Computed values

Measurements on bulk MgCl2 (R-3m) find a band gap of 9.2 eV. A sheet of alpha-MgCl2 [R-3m] (1 layer) was studied in LDA (VWN), where its computed smallest direct gap equals 5.822 eV. Ti3Co2NiSi2Ge [Pm] was studied in WC, where its density of states within about 0.4 eV of the Fermi level equals 0.793 states/eV per atom. Within rev-vdW-DF2, a neutral vacant tantalum site in NbTaN₂ [P-6m2] (36-atom supercell, referenced to the pure elements) (remark: doubtful: it includes the strain energy of another functional's geometry) is found to have a formation energy of 3.58 eV. PtIrGe₂ [Pmc2₁] was studied in PBE, where its formation energy equals -0.43 eV per atom. Within r2SCAN+rVV10, a neutral vacant silicon site (site 7 of 9) in GeSi₉ [Cm] (Si-rich case, periodic cell with 30 atoms) (remark: doubtful: it includes the strain energy of another functional's geometry) is found to have a formation energy of 4.09 eV. Within HSEsol, a (100)-oriented surface of tetragonal indium monotelluride (8.6 Å slab) is found to have an ionization potential of 5.51 eV. luzonite-type GaIn₃As₄ [P-43m] was studied in r²SCAN, where its lattice constant a equals 5.998 Å, its density equals 5.494 g/cm³, its mean distance to the nearest neighbour equals 2.544 Å and its mean distance from In to its 4 nearest neighbours equals 2.635 Å. A (100)-oriented surface of Ti₂LaKO₆ [I-42m] (8.2 Å slab) was studied in LDA, where its electron affinity equals 4.14 eV. A neutral vacant gallium site (site 2 of 7) in Ga₇InSe₈ [P1] (cell size N_atoms = 32) was studied in PBE+D3(BJ), where its mean outward shift of the defect site's first shell of neighbours equals -0.563 Å and its largest shift of a host atom equals 1.115 Å. A sheet of SnGeSb4Te8 [Cm] (1 layer) was studied in PBE+D3(BJ) (remark: doubtful), where its electron affinity equals 4.71 eV. A neutral oxygen self-interstitial in scandium oxide [R-3c] (cell size N_atoms = 40) was studied in PBEsol, where its largest shift of a host atom equals 0.755 Å. A neutral Li interstitial in SnSi4C5 [R3m] (30-atom cell) was studied in PBE (remark: doubtful: the moment doesn't fit the electron count, so bands are partly filled on this k-mesh), where its net spin moment of the cell equals 0.628 μB and its largest spin moment on one atom equals 0.013 μB.